Computed values

Formula	Case	Functional	Remark	Result
dissociation of aqueous [Au(C₂H₄NO₂)(H₂O)] into H⁺ and [Au(C₂H₄NO₂)(OH)]⁻	ligand, in any protonation state: glycinate	PBE0-D3(BJ)/SMD//B3LYP-D4 with no outer waters and a literature proton hydration energy	the same calculation in ωB97M-V/SMD missed its lab check; the method's mean absolute error on like measurements is 4.1 log units	pKa value at 25 °C 6.4
Al1 N1	arsenic incorporated on the nitrogen sublattice (As_N), net magnetization 1 μB (q = +3), 2 μB (q = +2)	hybrid DFT (HSE06)	the spin is unsure; a lower electronic state was found; one vibration describes it poorly; such barriers missed their lab check, and real ones can be far lower	classical hole-capture energy barrier from the crossing of the configuration-coordinate curves, initial charge +2 0.43 eV
amorphous mixed oxide of indium, gallium and zinc in the atomic proportions 1:4:1	Zn atom (bonded to 4 O at 1.93 to 2.15 Å), non-defective cell, melt-quench realization 3	r2SCAN with semicore states	such values missed their lab check; a learned potential made the glass	nuclear quadrupole coupling constant C_Q of ⁶⁷Zn 30.7 MHz
bare NiAl(110)	C atom (bonded to H and 2 C; one of 5 alike) of intact adsorbed phenol, coverage 1.08 per nm²	PBEsol ΔSCF on r2SCAN+rVV10 geometries	not checked against measurements	core-level C 1s binding-energy shift (relative to C bonded to H and 2 C in gaseous phenol, a mean over 5 such atoms, after adding the adsorbate-free surface's work function) -0.86 eV